Computed values

glassy Te-Sb-Ge (39 at.% Sb and 8 at.% Ge, balance Te) | r²SCAN+rVV10 (remark: a learned potential made the glass) | material density: 5.83 g/cm^3
glassy Si24.6La12.5Ti1.9O39.7N21.4 | a learned potential | mass density ρm: 4.156 g/cm^3 | atomic number density ρ0: 72.575 atoms/nm³ | coordination number averaged over all cations: 5.083
amorphous Co83Hf17 | r²SCAN (remark: a learned potential made the glass) | material density: 10.507 g/cm^3 | mean coordination number: 12.515 | average bond length d_avg: 2.615 Å | formation energy E_f: -0.036 eV atom⁻¹
glassy hafnium niobium silicon aluminum oxide (Hf0.51Nb0.28Si0.16Al0.05O2.115) | r²SCAN+rVV10 (remark: a learned potential made the glass) | material density: 6.374 g/cm^3 | elastic modulus (E): 105.160 GPa | average number of nearest neighbors per cation: 5.638 | average bond length d_avg: 1.999 Å | formation energy E_f: -3.298 eV atom⁻¹
glassy (Al0.58Bi0.42)2O3 | r²SCAN+rVV10 (remark: a learned potential made the glass) | material density: 6.124 g/cm^3 | elastic modulus (E): 85.700 GPa | average number of nearest neighbors per cation: 4.746 | average bond length d_avg: 2.038 Å | formation energy E_f: -2.419 eV atom⁻¹
amorphous tantalum aluminum barium oxide (Al/(Ta+Al+Ba) = 0.18, Ba/(Ta+Al+Ba) = 0.11) | r²SCAN+rVV10 (remark: a learned potential made the glass) | material density: 6.806 g/cm^3 | elastic modulus (E): 87.959 GPa | average number of nearest neighbors per cation: 5.772 | average bond length d_avg: 2.088 Å | formation energy E_f: -3.111 eV atom⁻¹
melt-quenched amorphous Fe-Co-P (40 at.% Co and 12 at.% P, balance Fe) | r²SCAN (remark: a learned potential made the glass) | material density: 7.775 g/cm^3 | mean coordination number: 12.45 | average bond length d_avg: 2.541 Å | formation energy E_f: -0.052 eV atom⁻¹
amorphous Si72Mg28 oxynitride with 41% N | r²SCAN+rVV10 (remark: a learned potential made the glass) | material density: 2.848 g/cm^3 | elastic modulus (E): 146.417 GPa | average number of nearest neighbors per cation: 4.211 | average bond length d_avg: 1.804 Å | formation energy E_f: -2.162 eV atom⁻¹
glassy Se-Te-As-Sb (26 at.% Te, 17 at.% As and 13 at.% Sb, balance Se) | r²SCAN+rVV10 (remark: a learned potential made the glass) | material density: 5.11 g/cm^3
glassy silicon germanium sodium oxide (Si0.63Ge0.27Na0.1O1.85) | r²SCAN+rVV10 (remark: a learned potential made the glass) | material density: 2.75 g/cm^3
glassy Si33.7Y2.5O49.1N14.7 | a learned potential | mass density ρm: 2.641 g/cm^3 | atomic number density ρ0: 73.552 atoms/nm³ | coordination number averaged over all cations: 4.139
glassy zinc aluminum indium silicon oxide (Zn0.55Al0.26In0.13Si0.06O1.255) | r²SCAN+rVV10 (remark: a learned potential made the glass) | material density: 4.830 g/cm^3 | elastic modulus (E): 100.249 GPa | average number of nearest neighbors per cation: 4.373 | average bond length d_avg: 1.939 Å | formation energy E_f: -2.168 eV atom⁻¹
glassy Se-As-Te (24 at.% As and 23 at.% Te, balance Se) | r²SCAN+rVV10 (remark: a learned potential made the glass) | material density: 4.823 g/cm^3 | elastic modulus (E): 15.439 GPa | mean coordination number: 2.313 | average bond length d_avg: 2.511 Å | formation energy E_f: 0.026 eV atom⁻¹
glassy bismuth tantalum oxide (Bi0.61Ta0.39O1.89) | r²SCAN+rVV10 (remark: a learned potential made the glass) | material density: 8.28 g/cm^3
glassy tin germanium indium oxide (Sn0.64Ge0.21In0.15O1.925) | r²SCAN+rVV10 (remark: a learned potential made the glass) | material density: 6.205 g/cm^3 | elastic modulus (E): 110.989 GPa | average number of nearest neighbors per cation: 5.570 | average bond length d_avg: 2.037 Å | formation energy E_f: -1.734 eV atom⁻¹
amorphous tin gallium tungsten oxide (Ga/(Sn+Ga+W) = 0.18, W/(Sn+Ga+W) = 0.12) | r²SCAN+rVV10 (remark: a learned potential made the glass) | material density: 6.338 g/cm^3 | elastic modulus (E): 121.940 GPa | average number of nearest neighbors per cation: 5.613 | average bond length d_avg: 2.016 Å | formation energy E_f: -1.833 eV atom⁻¹
amorphous zinc magnesium tin indium oxide (Mg/(Zn+Mg+Sn+In) = 0.27, Sn/(Zn+Mg+Sn+In) = 0.22, In/(Zn+Mg+Sn+In) = 0.15) | r²SCAN+rVV10 (remark: a learned potential made the glass) | material density: 5.58 g/cm^3
glassy Bi-Al-Te-O (cation ratio Bi:Al:Te = 13:8:79) | r²SCAN+rVV10 (remark: a learned potential made the glass) | material density: 5.82 g/cm^3
glassy tantalum hafnium zirconium oxide (Ta0.72Hf0.22Zr0.06O2.36) | r²SCAN+rVV10 (remark: a learned potential made the glass) | material density: 7.668 g/cm^3 | elastic modulus (E): 99.402 GPa | average number of nearest neighbors per cation: 5.831 | average bond length d_avg: 2.007 Å | formation energy E_f: -3.187 eV atom⁻¹
glassy S-Se-Te-Ge (23 at.% Se, 16 at.% Te and 14 at.% Ge, balance S) | r²SCAN+rVV10 (remark: a learned potential made the glass) | material density: 3.626 g/cm^3 | elastic modulus (E): 15.349 GPa | mean coordination number: 2.330 | average bond length d_avg: 2.326 Å | formation energy E_f: -0.048 eV atom⁻¹
amorphous Si46Te54 | r²SCAN+rVV10 (remark: a learned potential made the glass) | material density: 4.184 g/cm^3 | elastic modulus (E): 26.403 GPa | mean coordination number: 2.920 | average bond length d_avg: 2.495 Å | formation energy E_f: 0.050 eV atom⁻¹
glassy Si32.5B4.9O43.2N19.4 | r²SCAN+rVV10 (remark: a learned potential made the glass) | material density: 2.414 g/cm^3 | elastic modulus (E): 101.295 GPa | average number of nearest neighbors per cation: 3.833 | average bond length d_avg: 1.640 Å | formation energy E_f: -2.222 eV atom⁻¹
glassy Si34.2Al7.5O15.1N43.1 | r²SCAN+rVV10 (remark: a learned potential made the glass) | material density: 2.942 g/cm^3 | elastic modulus (E): 204.988 GPa | average number of nearest neighbors per cation: 4.028 | average bond length d_avg: 1.747 Å | formation energy E_f: -1.558 eV atom⁻¹
glassy Ta-Zr-Hf-O (cation ratio Ta:Zr:Hf = 76:13:11) | r²SCAN+rVV10 (remark: a learned potential made the glass) | material density: 7.522 g/cm^3 | elastic modulus (E): 105.064 GPa | average number of nearest neighbors per cation: 5.856 | average bond length d_avg: 2.008 Å | formation energy E_f: -3.160 eV atom⁻¹